DFT results

r2SCAN run on orthorhombic La2Pd5Pt (Pbam) finished: La–Pd nearest-neighbor distance = 2.97 Å, smallest palladium–palladium separation d_min = 2.97 Å, Pd–Pt nearest-neighbor distance = 2.97 Å
r2SCAN+rVV10 run on orthorhombic Sr3MnAs3 (Pnma) finished: cell volume per atom = 28 Å^3/atom
HSE06 run on (N2)(AsF5) (P1) finished: theoretical direct band gap = 8.13 eV, theoretical band gap in the presence of spin-orbit coupling = 7.93 eV
r2SCAN+rVV10 run on orthorhombic BaBiP (Cmcm) finished: interband ε2 at 3 eV = 5.4, interband ε2 at 5 eV = 6.4
r2SCAN run on CaAuZn2Sn (I4mm) finished: Au–Zn nearest-neighbor distance = 2.61 Å, Au–Sn nearest-neighbor distance = 2.69 Å, Ca–Au nearest-neighbor distance = 3.28 Å
HSE06 run on trigonal Rb3As5O9 (P31m) finished: theoretical bandgap = 4.3 eV
r2SCAN run on orthorhombic FePd14Zn (Amm2) finished: Fe–Pd nearest-neighbor distance = 2.64 Å, Pd–Zn nearest-neighbor distance = 2.64 Å, smallest palladium–palladium separation d_min = 2.70 Å
r2SCAN run on cubic Dy3Cu3Sb4 (I-43d) finished: average net Bader charge per Dy atom = 1.62 e, average net Bader charge per Cu atom = -0.48 e, average net Bader charge per Sb atom = -0.86 e
r2SCAN+rVV10 run on rhombohedral BaCaNiZn (R3m) finished: reflectance trough wavelength = 460 nm, reflectivity at the bottom of the spectral dip = 50 %
r2SCAN run on Ce2UOs3 (R-3m) finished: D(EF) with spin-orbit interaction = 1.14 per eV per atom
r2SCAN+U run on orthorhombic Sr5Fe5O14 (Pmmm) finished: C44 = 96.7 GPa, C55 = 81.9 GPa, C66 = 96.9 GPa
r2SCAN run on tetragonal BaAuAl2Sn (I4mm) finished: average imaginary part of the interband relative permittivity (800–2500 nm) = 30